Cs2CuBrCl6 (I4/mmm); SG4; conduction-band effective mass 0.36 m0
ullmannite-type IrSSb; PET-OMat-S (machine-learned potential); formation enthalpy -0.48 eV per atom
AlAs2Ga3N2 (Pm), neutral Li_i defect, simulation box of 32 atoms; r²SCAN (remark: doubtful: a reported test of magnetic order or of stability may not show what is said of it); maximum displacement of a host atom from its unrelaxed position 1.613 Å
CoSiSr (P4/nmm), neutral V_Si defect, 24-atom host supercell, chemical potentials taken from the elemental phases; LDA (remark: doubtful: it includes the strain energy of another functional's geometry); formation energy 3.54 eV
ZrTaCo3Ni (R3m); BEEF-vdW; magnetization M 0.13 μB/atom
IrNa2O4 (C2/m), (001) facet, 10.4 Å thick; r²SCAN; electronic DOS in a window of about ±0.2 eV centered on the Fermi energy 0.513 states/eV per atom; spin polarisation in the vicinity of the Fermi level 99.83 %; highest spin moment of any atom 0.503 μB
Ag2Pd7 (P-31m), (10-10) facet, 8.3 Å thick; r²SCAN; electronic DOS in a window of about ±0.2 eV centered on the Fermi energy 1.443 states/eV per atom
InTi2 (I4/mmm), Zn_In defect, 1-in-9 replacement; r²SCAN; electronic DOS in a window of about ±0.4 eV centered on the Fermi energy 0.828 states/eV per atom
Br3FrMn (P6_3/mmc); r²SCAN (remark: not the ground state); volume per atom 34.3 Å^3/atom
N2PSbTi4 (P-6m2), neutral Ti_Sb defect, simulation box of 32 atoms; LAK; electronic DOS in a window of about ±0.4 eV centered on the Fermi energy 0.527 states/eV per atom
CTiV2 (Cmcm); SevenNet-0 (machine-learned potential); polycrystalline shear modulus in the Voigt-Reuss-Hill approximation 69.83 GPa; modulus of elasticity (Hill average) 187.8 GPa; Poisson's ratio (Hill) 0.345; longitudinal sound speed in the polycrystalline material 7.122 km s⁻¹; shear sound speed (polycrystalline) 3.466 km s⁻¹; Debye temperature from elastic constants 512.9 K
Au3Lu, (100) thin film, roughly 7 Å in thickness, outermost Au sites occupied by Ag; r²SCAN; calculated bandgap energy 0.00 eV